Calculated properties

gallium phosphide, H_i-Cd_Ga pair, charge -1, spin 1/2, about C3v symmetry, nucleus: Ga with 4 P at 2.36 to 2.37 Å, 2.97 Å from the atom with the most spin, mean of 3 alike; DD-PBE0 on HSE06 geometries (remark: this charge is never the stable one); N↑ − N↓ in the atom's Voronoi cell 0.006 electrons
diamond (carbon), Va_C-Be_C pair, charge -2, spin 1, about C3v symmetry, nucleus: C with 4 C at 1.52 to 1.56 Å, 1.52 Å from the atom with the most spin, mean of 3 alike; r2SCAN on HSE06 geometries; N↑ − N↓ in the atom's Voronoi cell -0.008 electrons